## Al4Zr2C5 (C2/m), point defect Sc(Zr), 1 out of 6
r2SCAN results
substitution energy: 0.64 eV

## Ti3Fe8Al (P3m1), Ta substituting for Ti (next to 1 Al, 12 Fe and 3 Ti), 1 in 9
optPBE-vdW results
remark: doubtful: it includes the strain energy of another functional's geometry
substitution energy: 0.27 eV

## Nb7Au (P4/mmm), point defect Sc(Nb) (site 3 of 3), 1 out of 28
PET-MAD-S 1.6 (machine-learned potential) results
substitution energy: -0.14 eV

## InGeS3, point defect Zn(In) in a sheet, 1 out of 8
HSE06 results
remark: doubtful: it includes the strain energy of another functional's geometry
substitution energy: 1.51 eV